Simulation summary

Ca₅SSe₃SrTe₂ in Cm, No. 8 was studied in HSE06, where its formation energy referenced to the C2/m phases of Ca₆SSe₃Te₂ and Sr₆SSe₃Te₂ equals 12.59 meV per atom.